Simulation summary

Q: What does DFT (PBE) give for NaLiH2 (P4/mmm, no. 123)?
A: The highest zone-centre vibration of the computed cell is 1012 cm⁻¹.

Q: What does DFT-LDA give for ScLa2AlO6 (R-3, no. 148)?
A: The highest zone-centre vibration of the computed cell is 743.0 cm⁻¹.

Q: What does DFT (PBE) give for Si3Ge5 (P-43m, no. 215)?
A: The highest zone-centre vibration of the computed cell is 390.3 cm⁻¹.

Q: What does GFN1-xTB (tight binding) give for Si7Ge (Cm, no. 8)?
A: The highest zone-centre vibration of the computed cell is 442.8 cm⁻¹ and the energy of mixing from Ge and Si in the P63/mmc structure is -50.22 meV/atom.

Q: What does PET-MAD-S 1.6 (machine-learned potential) give for Cs2PbSnBrCl5 (I4mm, no. 107)?
A: The highest zone-centre vibration of the computed cell is 251.2 cm⁻¹.

Task: estimate the SevenNet-0 (machine-learned potential) result for BaSrNb6O12 (R3m, no. 160).
Answer: highest zone-centre vibration of the computed cell 541.1 cm⁻¹

Task: estimate the r2SCAN meta-GGA result for a sheet of In3Al2GaSe6.
Answer: highest zone-centre vibration of the computed cell 365.9 cm⁻¹

Q: What does PET-MAD-S 1.6 (machine-learned potential) give for SiC3 (P-4m2)?
A: The highest zone-centre vibration of the computed cell is 1107 cm⁻¹.

Task: estimate the MACE-MPA-0 (machine-learned potential) result for Cd3S2Te (I-4m2, no. 119).
Answer: highest zone-centre vibration of the computed cell 255.8 cm⁻¹

Q: What does PET-OMat-S (machine-learned potential) give for Pb3Sn2Se4S (Cm, no. 8)?
A: The highest zone-centre vibration of the computed cell is 169.2 cm⁻¹ and the energy of mixing from Pb3Sn2S5 and Pb3Sn2Se5 in the C2/m structure is 3.821 meV/atom.

Task: estimate the MACE-MPA-0 (machine-learned potential) result for ZrTiSeS3 (Amm2, no. 38).
Answer: highest zone-centre vibration of the computed cell 346.6 cm⁻¹

Task: estimate the MACE-MPA-0 (machine-learned potential) result for Li4Hf2MoWO12 (C2, no. 5).
Answer: highest zone-centre vibration of the computed cell 739.3 cm⁻¹

Q: What does DFT (PBEsol) give for cubic PTO (Pm-3m, no. 221)?
A: The highest zone-centre vibration of the computed cell is 797.7 cm⁻¹.

Task: estimate the PET-OMat-S (machine-learned potential) result for ScInN2 (P4/mmm, no. 123).
Answer: highest zone-centre vibration of the computed cell 499.4 cm⁻¹ and energy of mixing from ScN and InN in the Fm-3m structure 67.82 meV/atom

Q: What does MACE-MPA-0 (machine-learned potential) give for CsRbSnClI5 (Imm2, no. 44)?
A: The highest zone-centre vibration of the computed cell is 245.2 cm⁻¹.

Q: What does PET-OMat-S+D3(BJ) (machine-learned potential) give for KNa2Nb3S9 (P3m1, no. 156)?
A: The highest zone-centre vibration of the computed cell is 477.6 cm⁻¹.

Task: estimate the DFT (PBEsol) result for 3C-SiC (F-43m).
Answer: highest zone-centre vibration of the computed cell 837.8 cm⁻¹ and energy of mixing from C and Si in the Fd-3m structure -273.4 meV/atom